LiZn2GaO4 (I-42m), temperature: 300; DFT (r2SCAN); κ_L along c at room temperature (r2SCAN-BTE) 28.55 W/m-K
Ba4PdP2 (I-42d), temperature: 300; r²SCAN+rVV10; κ_L along c at room temperature (r2SCAN-BTE) 1.40 W/m-K
AlVO₄ (#63), temperature: 300; DFT (r2SCAN); κ_L along c at room temperature (r2SCAN-BTE) 19.82 W/m-K
Ag₂MgSnS₄ (#82), temperature: 300; r²SCAN+rVV10; κ_L along c at room temperature (r2SCAN-BTE) 0.55 W/m-K